r2SCAN predicts that CsNaC2 (Pbcm) has an E_above_hull of 167 meV per atom, a cohesive energy Ec of 4.13 eV/atom and a D_calc of 3.19 g/cm^3. r²SCAN+rVV10 shifted to the HSE06 gap predicts that C9H16Cl2NO8Pr (P-1) (remark: 4f levels left out) has a threshold energy for direct absorption of 1 per micrometer of 4.39 eV, a calculated absorption onset relative to the band gap of 0.01 eV, a threshold energy for direct absorption of 10 per micrometer of 4.60 eV, an absorption coefficient at 589 nm from direct transitions of 0.00 per μm and a limiting efficiency of a 0.5-micrometre-thick solar cell based on the direct absorption spectrum of 0.0 %. HSE06 predicts that CrCeCsO4 (Imma) has a calculated band gap of 2.38 eV. r²SCAN+U+rVV10 predicts that MnAgK2Br5 (Cmc21) has an electron density-of-states effective mass of 0.41 m0, a CB effective density of states at room temperature of 6.5e+18 cm^-3, an energy offset of the next same-spin conduction band of 0.44 eV, an effective mass (holes) of 6.9 m0, an effective hole mass for density of states calculations of 7.9 m0 and an effective density of states for holes at room temperature of 5.6e+20 cm^-3.